First-principles data

Task: estimate the DFT (r2SCAN) result for CaAs4 in P21/c.
Answer: avg. 1NN shell distance (As site) 2.440 Å